r²SCAN predicts that the 119Sn Mössbauer spectrum of hexagonal LaIr₆Sn₄ (No. 187) has a mean IS (vs. CaSnO₃ or SnO₂) of 1.37 mm/s. r²SCAN gives NiFeSe4 (P21/c) an incompressibility of 91 GPa. r2SCAN+rVV10 gives orthorhombic Ca₂LaIr (No. 63) a rigidity modulus of 17.7 GPa, a modulus of elasticity in tension of 44.6 GPa, a ν of 0.26, a theoretical density of 5.50 g/cm³, a bulk modulus of 29.5 GPa and a universal anisotropy index A^U of 0.44. r2SCAN+U+rVV10 predicts that MnICl (P21/c) has an effective electron mass in the c direction of 1.0 m_e and a conduction-band effective mass along b of 1.3 m_e. r2SCAN shifted to the HSE06 gap gives monoclinic Ga₂Al₂GeO₈ (No. 12) a direct absorption onset at α = 1 μm⁻¹ of 5.77 eV, a theoretical offset of the absorption onset above the band gap of 0.66 eV, a direct absorption onset at α = 10 μm⁻¹ of 6.55 eV, an absorption coefficient at 589 nm from direct transitions of 0.00 per μm and a maximum theoretical PV efficiency for a 0.5-micrometer-thick absorber (direct absorption only) of 0.0 %. r²SCAN gives triclinic La₂Cu₂O₅ (No. 2) a net spin moment of 0.0 Bohr magnetons per atom. r2SCAN+U predicts that rhombohedral Ra₂MnB₆O₁₂ (No. 148) has a ΔEf of -2.8 eV atom⁻¹. r²SCAN predicts that the 99Ru Mössbauer spectrum of RuRh6Ga (P4/mmm) has a Ru IS vs. Ru metal of -0.07 mm/s, a ruthenium nuclear quadrupole coupling e²Qq of -0.04 mm/s, a Vzz(Ru) of -0.49 ×10²¹ V/m² and an asymmetry parameter η of the Ru EFG tensor of 0.00.